Compound	Space group	Theory	Remark	Mixing enthalpy with respect to P3m1 InGaN2 and P3m1 InAlN2 [meV per atom]
In3AlGa2N6	P31m	PBE+D3(BJ)	doubtful: it includes the strain energy of another functional's geometry	-2.228